Computed values

| crystal | symmetry | case | theory | remark | result | lab value |
|---|---|---|---|---|---|---|
| Zn2AgMgS4 | Ama2 | - | r2SCAN+SOC | - | V/N 21.1 Å³/atom | - |
| PtCuO3 | Cmmm | - | WC | - | average DOS within approximately ±0.2 eV of the Fermi level 0.486 states/eV per atom | - |
| Zn6RuFe | Cmcm | - | PBEsol | - | magnetization M 0.00 Bohr magnetons per atom | - |
| Cd3PbTe4 | R3m | on the lattice of PbZn3Te4 | PBEsol | - | calculated direct band gap 1.309 eV | - |
| GaCoSrO6 | P-31m | - | PBEsol | doubtful: two programs disagree under PBEsol | average DOS within approximately ±0.4 eV of the Fermi level 0.692 states/eV per atom; electron spin polarization in an energy window around EF -24.84 %; max. atomic spin moment ms 1.156 μB; configurational energy (P312 ordering taken as zero) 41.27 meV atom⁻¹ | - |
| ZnCaGe | P63/mmc | - | PET-OMAD-S (machine-learned potential) | - | E_form -0.56 eV atom⁻¹ | - |
| CoScC2 | Amm2 | - | HSE06 | doubtful: it includes the strain energy of another functional's geometry | E_form -0.27 eV atom⁻¹ | - |
| Mn5Co6Si | Immm | +3% biaxial strain in the (001) plane | PBEsol | - | magnetization M 1.75 Bohr magnetons per atom | - |
| Ba3Ga2Ge2 | Immm | - | r2SCAN | - | average DOS within approximately ±0.2 eV of the Fermi level 0.335 states/eV per atom; Voigt–Reuss–Hill shear modulus 24.03 GPa; aggregate Young's modulus Y (VRH) 59.17 GPa; Poisson's ratio (Voigt–Reuss–Hill average) 0.231; polycrystalline longitudinal sound velocity 3.602 km s⁻¹; polycrystalline shear wave velocity 2.130 km s⁻¹ | - |
| Pd2Au3In2 | C2/m | - | HSE06 | - | average DOS within approximately ±0.2 eV of the Fermi level 0.263 states/eV per atom; Voigt–Reuss–Hill shear modulus 29.95 GPa; aggregate Young's modulus Y (VRH) 83.36 GPa; Poisson's ratio (Voigt–Reuss–Hill average) 0.392; polycrystalline longitudinal sound velocity 3.481 km s⁻¹; polycrystalline shear wave velocity 1.469 km s⁻¹ | - |
| Cu5Ru | P4/mmm | - | r2SCAN+SOC | - | average DOS within approximately ±0.2 eV of the Fermi level 0.597 states/eV per atom | - |
| Sc5As4Se | Immm | - | r2SCAN | - | average DOS within approximately ±0.2 eV of the Fermi level 0.199 states/eV per atom | - |
| AgCuCs4As2 | C2/m | - | HSE06 | - | calculated direct band gap 1.732 eV | - |
| SnHgCu2S2Se2 | Ama2 | - | PET-OMat-S (machine-learned potential) | - | Voigt–Reuss–Hill shear modulus 20.65 GPa; aggregate Young's modulus Y (VRH) 55.11 GPa; maximum zone-centre phonon frequency ω_max of the modelled cell 274.5 cm^-1; configurational energy (Fmm2 ordering taken as zero) 17.58 meV atom⁻¹; Poisson's ratio (Voigt–Reuss–Hill average) 0.334; polycrystalline longitudinal sound velocity 3.755 km s⁻¹ | - |
| CrAgCuO4 | I-4 | - | r2SCAN | - | electron effective mass 0.66 m0 | - |
| Cu6GeWSe8 | F-43m | - | r2SCAN | - | D_calc 6.071 g/cm3; average nearest-neighbor distance ⟨dNN⟩ 2.406 Å; lattice parameter a 11.16 Å; average of the 4 shortest interatomic distances from the Ge site 2.432 Å | Cu6GeWSe8 (hexagonal): density 6.087 g/cm³ (polycrystal, calculated from lattice parameters) |